When rhombohedral SnTi2CdO6 (space group R3) is calculated with DFT-HSE06, the calculated lowest direct band-gap energy E_dir is 2.854 eV.